{"compound": "Hg3MgSeTe3", "space_group": "R3m, no. 160", "method": "r²SCAN", "mean atomic volume [Å^3/atom]": 33.2}